A15 V3Ge (space group Pm-3n) (-1.5% uniaxial strain along [001], other dimensions held) was studied in HSE, where its density of states within about 0.2 eV of the Fermi energy equals 0.806 states/eV per atom, its E(ε) − E(0) equals 0.416 meV atom⁻¹ and its uniaxial normal stress (compression negative) equals -3.736 GPa.
Within LDA, Pt3Mg (space group Cmmm) is found to have a density of states within about 0.2 eV of the Fermi energy of 0.712 states/eV per atom and an average v_F of 5.169 10⁵ m/s.
Within LDA, Y2AgSn (space group Amm2) is found to have a density of states within about 0.2 eV of the Fermi energy of 0.800 states/eV per atom, an average v_F of 2.731 10⁵ m/s, a ħω_p (directional average) of 2.501 eV and a direction-averaged ρλ of 27.74 10⁻¹⁶ Ω m².
Within GGA-PBEsol, PdAl2 (space group Fm-3m) is found to have a density of states within about 0.2 eV of the Fermi energy of 0.385 states/eV per atom and an average v_F of 10.59 10⁵ m/s.